Computed values

| compound | space group | case | method | result |
|---|---|---|---|---|
| As1 La1 Pd1 Rh1 Sb1 | P4/nmm | (001) biaxial strain, ε = -4.5% | DFT-PBEsol | energy relative to the unstrained cell 42.84 meV/atom; mean in-plane stress, positive in tension -7.297 GPa |
| Na4UO5 | I4/m | +0.75% uniaxial strain along [001] | PET-OMat-S (machine-learned potential) | energy relative to the unstrained cell 0.294 meV/atom; uniaxial stress, positive in tension 0.889 GPa |
| AuCu5 | Pmmn | -0.75% uniaxial strain along [001] | PET-OMat-S (machine-learned potential) | energy relative to the unstrained cell 0.248 meV/atom; uniaxial stress, positive in tension -0.827 GPa |
| Cu4ZnCdSn2S8 | C2 | +2% biaxial strain in the (001) plane, other dimensions held | PET-OMat-S (machine-learned potential) | energy relative to the unstrained cell 7.468 meV/atom; mean in-plane stress, positive in tension 2.735 GPa |